DFT results

gas-phase reaction ZrEt4 → ZrHEt3 + C2H4 by r²SCAN-D4//ωB97M-V (remark: not checked against measurements; the saddle lies below the separated products) => activation enthalpy at 298 K (one step) 92.8 kJ/mol